We ran Boltzmann equation in the hybrid HSE06 on spinel mercury thioindate (temperature: 300) and found that its orientationally averaged κph at room temperature from the BTE with HSE06 force constants is 1.90 W/mK, its lattice contribution to the thermal conductivity at room temperature, minimized over direction (Boltzmann equation, HSE06 hybrid functional) is 1.90 W/mK, its HSE06 Boltzmann-transport lattice thermal conductivity anisotropy (highest/lowest direction) at room temperature is 1.00, its average phonon linewidth-to-frequency ratio at room temperature from the Boltzmann transport equation with HSE06 is 3.84 % and its wave-like tunneling fraction of κL at room temperature from the Boltzmann transport equation with HSE06 is 14.65 %.

We ran HSE06 on PbBAsO5 in P31 and found that its theoretical energy band gap is 5.34 eV.

When the (102) surface of CaNiIn3 in Pnma (no spin) is calculated with r²SCAN, the surface energy σ is 0.88 J m⁻².

We ran r²SCAN on NbCuAl in Amm2 and found that its r2SCAN square-wire resistivity ρ (w = 8 nm, T = 300 K, any SOC correction included) is 55.7 μΩ cm, its Drude relaxation time at room temperature (r2SCAN, with any spin-orbit correction) is 14.9 fs, its r2SCAN Ziman electron-phonon resistivity at 77 K, SOC-corrected where applicable is 7.75 μΩ cm, its ωp (r2SCAN + SOC correction, if any) is 2.34 eV, its phonon-limited TCR at room temperature (r2SCAN, including any SOC correction) is 0.375 % per K and its ratio of the largest to the smallest principal resistivity is 2.23.